1. hexagonal ZrO (space group P-62m): DFT (r2SCAN) energy release (−ΔE) for reaction with water ice 3.78 eV per molecule
2. anatase-type zirconium(IV) oxide (space group I4<sub>1</sub>/amd): DFT (r2SCAN) energy release (−ΔE) for reaction with water ice 0.00 eV per molecule